With rVV10, we obtain for As3F4O4P [P1, No. 1] a ρ_calc of 3.366 g/cc, a mean nearest-neighbour distance of 1.760 Å, a unit-cell parameter a of 5.347 Å, a lattice constant b of 6.230 Å, a c-axis lattice parameter of 6.655 Å and an average distance d_avg from As to the 3 nearest atoms of 1.830 Å.

With DD-RSH-CAM, we obtain for ordered In0.4Al0.6N [R3m, No. 160] (+2% biaxial strain in the (0001) plane) a calculated Eg of 2.52 eV.

With MACE-MPA-0 (machine-learned potential), we obtain for B2 MnPd [Pm-3m] (-1.2% biaxial strain in the (001) plane) (remark: not the ground state; without LO-TO splitting) a highest phonon wavenumber at q = 0 (without LO–TO splitting) of 189 1/cm.

Calculations on MoV4Zr [F-43m, No. 216] with WC yield an average volume per atom of 15.0 Å^3/atom.

Calculations on Y4Al3N7 [R3m] with DFT-r2SCAN yield an average volume per atom of 11.9 Å^3/atom.

Calculations on FePt2Sb [I4/mmm, No. 139] with DFT-r2SCAN (remark: without LO-TO splitting) yield a highest phonon wavenumber at q = 0 (without LO–TO splitting) of 177 1/cm.

Calculations on AgCuS6Sc2Sn2 [Cm, No. 8] (+2% uniaxial strain along [100]) with DFT-PBEsol yield a lowest optical phonon frequency at Γ (imaginary shown as negative) of 33.72 1/cm.

Calculations on LaGaSe2 [Pmn21] with HISS (remark: without LO-TO splitting) yield a highest phonon wavenumber at q = 0 (without LO–TO splitting) of 247 1/cm.